[HSE06 on HSE06+D3(BJ) geometries] amorphous HfO₂ on single-layer WSe₂, O atom (bonded to 1 Se at 1.72 Å and 1 Hf at 2.12 Å with an angle of 155°; 0.0 Å from the defect's centre; 0.3 Å into the amorphous HfO2 from the interface) at an O dangling bond (backed by one Hf) (charge +1; 0.3 Å into the amorphous HfO2 from the interface) in a stack (remark: one small model of the interface; includes a wider rearrangement of the stack; atoms move off their sites): IAO-derived net atomic charge q(O) in the ground state = -0.78 e
[HSE06 hybrid DFT] all-amorphous Al₂O₃-on-In₃GaZn₂O₈ stack, O atom (bonded to 1 C at 1.30 Å and 1 In at 2.22 Å with an angle of 110°; bonded to the added C; 1.4 Å into the amorphous In3GaZn2O8 from the interface) at C on O's site with added H (charge +7; 0.6 Å into the amorphous In3GaZn2O8 from the interface) in a stack (remark: one small model of the interface; includes a wider rearrangement of the stack; an unsure alignment; atoms move off their sites): IAO-derived net atomic charge q(O) in the ground state = -0.57 e